When As_O in ordered inverse spinel dizinc stannate in P4122, #91 (8d lattice site, coordination shell of 3 zinc and 1 tin atoms, mean neighbour distance 2.04 Å) is calculated with HSE, the distance from the As atom to its nearest neighbour, O (charge +7) is 1.72 Å, the displacement of the As atom from the lattice site (charge +7) is 2.52 Å, the distance from the As atom to its nearest neighbour, O (charge +5) is 1.79 Å, the displacement of the As atom from the lattice site (charge +5) is 2.07 Å, the distance from the As atom to its nearest neighbour, O (charge +3) is 1.85 Å and the displacement of the As atom from the lattice site (charge +3) is 1.20 Å.
We ran HSE on As_La in rhombohedral lanthanum aluminium oxide and found that its distance from the As atom to its nearest neighbour, O (charge -2) is 1.97 Å and its displacement of the As atom from the lattice site (charge -2) is 0.69 Å.